S/Mo(100) at a coverage of 5.1 atoms/nm², recoil ejection of Mo from the surface, θ = 0° kick along the outward normal to Mo, 7.681 eV, anchored by 9 Mo-Mo and 2 Mo-S bonds, 1.06 Å below the highest atom, 0.79 nm² cell, 0 K, single trajectory / r2SCAN molecular dynamics / vertical rise Δz of Mo at 149.39 fs 3.53 Å / vertical rise Δz of Mo at 196.1 fs 4.03 Å / vertical rise Δz of Mo at 251.31 fs 4.52 Å